We ran r2SCAN meta-GGA on Cd4S2SeTe [C2/m] and found that its enthalpy of formation is -0.60 eV atom⁻¹.
We ran DFT (PBEsol) on AgCuIn2S4 [I-42m] and found that its enthalpy of formation is -0.48 eV atom⁻¹.
When Na4Au2PBi [Amm2] is calculated with DFT (PBEsol), the enthalpy of formation is -0.39 eV atom⁻¹.
When IrNb [P21/m] is calculated with r2SCAN meta-GGA, the enthalpy of formation is -0.59 eV atom⁻¹.
When Lu3K3Se2S4 [C2/m] is calculated with HSE06 hybrid DFT, the enthalpy of formation is -1.97 eV atom⁻¹.
We ran HSE06 hybrid DFT on PdYP [F-43m] and found that its enthalpy of formation is -1.26 eV atom⁻¹.
We ran DFT (PBEsol) on AgBaP [P63/mmc] and found that its enthalpy of formation is -0.78 eV atom⁻¹.
We ran HSE06 hybrid DFT on Zn4Mg2Se4TeS [Cm] and found that its enthalpy of formation is -0.97 eV atom⁻¹.
We ran SevenNet-0 (machine-learned potential) on Sr2B2S5 [P1] and found that its enthalpy of formation is -1.20 eV atom⁻¹.
When Sr4S3O [C2/m] is calculated with r2SCAN+rVV10, the enthalpy of formation is -2.45 eV atom⁻¹.
When Rh4TiHf3As4 [P-43m] is calculated with rSCAN, the enthalpy of formation is -1.06 eV atom⁻¹.
When Al3Ru2 [P-3m1] is calculated with RPA@r2SCAN, the enthalpy of formation is -0.42 eV atom⁻¹.
When TiSnPtS6 [R3] is calculated with HSE06+D3(BJ), the enthalpy of formation is -0.84 eV atom⁻¹.
We ran optPBE-vdW on VMo2TaSi4 [Pmm2] (remark: doubtful: it includes the strain energy of another functional's geometry) and found that its enthalpy of formation is -0.16 eV atom⁻¹.
We ran PBEsol+D3(BJ) on Na2Rb4AsP [P-6m2] (remark: doubtful: it includes the strain energy of another functional's geometry) and found that its enthalpy of formation is -0.41 eV atom⁻¹.
Experiment gives AgInTe2 (I-42d) a formation enthalpy of -123 kJ/mol, or -0.3187 eV/atom. When AgInTe2 [I-42d] is calculated with r2SCAN+D3(BJ) (remark: doubtful: it includes the strain energy of another functional's geometry), the enthalpy of formation is -0.34 eV atom⁻¹.
We ran DFT-LDA on Sc6Y2C [Fm-3m] (remark: doubtful: it includes the strain energy of another functional's geometry) and found that its enthalpy of formation is -0.06 eV atom⁻¹.
When Sc2InYN4 [R-3m] is calculated with optB86b-vdW, the enthalpy of formation is -1.50 eV atom⁻¹.
When SrIrGe2 [R-3m] is calculated with r2SCAN meta-GGA, the enthalpy of formation is -0.58 eV atom⁻¹.
We ran r2SCAN meta-GGA on Ga3TlSr2P4 [Cm] and found that its enthalpy of formation is -0.70 eV atom⁻¹.
We ran HSE06 hybrid DFT on LaSr2NaSe4 [P2/m] and found that its enthalpy of formation is -2.08 eV atom⁻¹.
We ran PET-OMAD-S (machine-learned potential) on ordered Sc0.625Al0.375N [Pmmm] and found that its enthalpy of formation is -1.71 eV atom⁻¹.
When Pt2CoAl [P4/mmm] is calculated with r2SCAN+rVV10, the enthalpy of formation is -0.61 eV atom⁻¹.
When B3AlP3As [Amm2] is calculated with MS0, the enthalpy of formation is -0.21 eV atom⁻¹.